First-principles data

Crystal	Space group	System	Theory	Remark	Theoretical smallest direct gap [eV]
AgInSe$_5$Zn$_3$	No. 1	with the lattice vectors of AgZn$_3$InS$_5$	r2SCAN0	doubtful: a control may not isolate what it is meant to, or may not be quite as described	3.197